Q: What does HISS give for a neutral N self-interstitial in Y9Al3N2 (P-3m1, trigonal) (28-atom host supercell)?
A: The density of states N(E) averaged over approximately EF ± 0.4 eV is 0.485 states/eV per atom.

Task: estimate the HISS result for the (100) surface of Rb3AuSn4 (Pmmn) (17.7 Å film).
Answer: electron affinity 2.80 eV

Task: estimate the DFT-r2SCAN result for the (11-20) surface of MgCd4S3Se2 (R3m) (4.2 Å film).
Answer: γ_surf 0.37 J/m2

Q: What does DFT-PBEsol give for a neutral H interstitial in IrZnGa4 (I4/mcm) (24-atom cell)?
A: The density of states N(E) averaged over approximately EF ± 0.4 eV is 0.368 states/eV per atom.

Q: What does DFT-PBEsol give for substitutional Zn on the Rh site in ZrRhPdNi (Pmmm, orthorhombic) (site fraction 1/8)?
A: The density of states N(E) averaged over approximately EF ± 0.4 eV is 0.656 states/eV per atom and the max. atomic spin moment ms is 0.000 μB.

Task: estimate the PET-MAD-S 1.6 (machine-learned potential) result for Mg substituting for Sc in C14 Laves phase ScTc2 (P63/mmc) (1 in 12).
Answer: energy of substitution 1.23 eV

Q: What does GAM give for Li3Tl2Br5(010) (C2/m, monoclinic) (t_film = 4.2 Å) (remark: doubtful: it includes the strain energy of another functional's geometry)?
A: The γ_surf is 0.15 J/m2.

Task: estimate the DFT-r2SCAN result for Ti4NiZn(110) (P4/mmm, tetragonal) (t_film = 4.2 Å).
Answer: average nearest-neighbor distance ⟨dNN⟩ 2.505 angstrom, height difference between the highest and lowest nuclei in the film 3.170 angstrom and separation of the closest pair of atoms 2.343 angstrom

Q: What does DFT-r2SCAN give for a neutral Y vacancy defect in Y2LuAlO6 (R-3, rhombohedral) (30-atom host supercell)?
A: The theoretical maximum gap around the Fermi energy is 4.460 eV and the theoretical energy gap between occupied and unoccupied states is 0.000 eV.

Q: What does DFT-HSE06 give for substitutional I on the Te site (next to 2 Bi, 3 K and 1 Sc) in K2ScBiTe4 (P2/m, monoclinic) (site fraction 1/16)?
A: The theoretical maximum gap around the Fermi energy is 1.969 eV and the theoretical energy gap between occupied and unoccupied states is 0.000 eV.

Q: What does r²SCAN0 give for a neutral Te vacancy defect (site 2 of 4) in Cd6HgS3Te4 (R3m, rhombohedral) (42-atom host supercell)?
A: The theoretical maximum gap around the Fermi energy is 1.477 eV and the theoretical energy gap between occupied and unoccupied states is 1.477 eV.

Q: What does rVV10 give for As substituting for Te in Pt2Se3Te (P2/m) (1 in 4)?
A: The energy of substitution is 0.13 eV.

Q: What does BEEF-vdW give for Sn substituting for Sb in Zr5Ga2Sb (Fmmm) (1 in 4)?
A: The density of states N(E) averaged over approximately EF ± 0.4 eV is 1.159 states/eV per atom.

Q: What does DFT-r2SCAN give for ScV2B6 (P6/mmm, hexagonal)?
A: The density of states N(E) averaged over approximately EF ± 0.2 eV is 0.297 states/eV per atom.

Q: What does AM05 give for Ti2Ru (P4/mmm, tetragonal)?
A: The density of states N(E) averaged over approximately EF ± 0.4 eV is 0.841 states/eV per atom.

Q: What does DFT-HSE06 give for RbK2Bi(11-20) (P-6m2, hexagonal) (t_film = 15.4 Å)?
A: The theoretical minimum direct band gap is 0.221 eV.

Q: What does r²SCAN+D3(BJ) give for Nb substituting for Ag (5-fold site) in Ag6SiSO8 (I41/amd) (1 in 12) (remark: doubtful)?
A: The energy of substitution is -1.85 eV.

Q: What does MS-PBEl give for CaPtGa(11-20) (P-6m2, hexagonal) (t_film = 10.7 Å) (remark: doubtful: it includes the strain energy of another functional's geometry)?
A: The γ_surf is 1.08 J/m2.

Task: estimate the DFT-PBEsol result for the (110) surface of FeF2 (C2/m) (6.5 Å film) (remark: not the ground state).
Answer: γ_surf 0.38 J/m2

Task: estimate the DFT-HSE06 result for substitutional Pt on the Rh site (4-fold site) in YRh6Si4 (P-6m2, hexagonal) (site fraction 1/18).
Answer: density of states N(E) averaged over approximately EF ± 0.4 eV 0.257 states/eV per atom

Q: What does r²SCAN+SOC give for neutral Zn on the Ag site in Y5AgZn2 (Fmmm, orthorhombic) (32-atom host supercell)?
A: The density of states N(E) averaged over approximately EF ± 0.4 eV is 1.030 states/eV per atom.

Task: estimate the DFT-r2SCAN result for a (11-20) film of SrRh2Zn (about 11 Å thick (on the ordered crystal's own axes), with Co for the outermost Rh).
Answer: theoretical E_gap 0.00 eV

Q: What does DFT-r2SCAN give for the (001) surface of LaAlO3 (lanthanum aluminum oxide) (C2/c, monoclinic) (t_film = 11.3 Å)?
A: The electron affinity is 1.14 eV.

Q: What does r²SCAN-L give for a neutral Ca-on-Cu antisite (5-fold site) in CaCu2P2 (P4/nmm) (30-atom cell, from the pure elements) (remark: doubtful: it includes the strain energy of another functional's geometry)?
A: The E_form is 0.80 eV.